First-principles data

crystal & space group & system & functional & remark & result \\
\hline
Ba$_2$Mg(PO$_4$)$_2$ & P2$_1$/c, monoclinic & Ag$_{\mathrm{i}}$ defect & r2SCAN meta-GGA & - & Ag–host binding energy for a single guest atom -3.30 eV; volume occupied by a single inserted Ag atom 16.3 Å³; change in total cell magnetisation on addition of one silver atom 1 μ_B \\
Hf$_3$Al$_3$C$_5$ & P6$_3$/mmc, hexagonal & Ag$_{\mathrm{i}}$ defect & r2SCAN meta-GGA & with a doubt in its output & Ag–host binding energy for a single guest atom -6.83 eV \\
Zn$_2$SiO$_4$ phase II & - & Ag$_{\mathrm{i}}$ defect & r2SCAN meta-GGA & - & Ag–host binding energy for a single guest atom -3.32 eV; volume occupied by a single inserted Ag atom 31.4 Å³; change in total cell magnetisation on addition of one silver atom 0.00 μ_B \\
CdZnTe$_2$ & P-4m2, tetragonal & Ag$_{\mathrm{i}}$ defect & r2SCAN+rVV10 & - & Ag–host binding energy for a single guest atom -2.03 eV; volume occupied by a single inserted Ag atom 21.3 Å³ \\
Hg$_2$SnSiP$_4$ & I-4, tetragonal & Ag$_{\mathrm{i}}$ defect & r2SCAN meta-GGA & sensitive to the k-mesh, may include the filling of a band, with the framework broken & Ag–host binding energy for a single guest atom -1.97 eV \\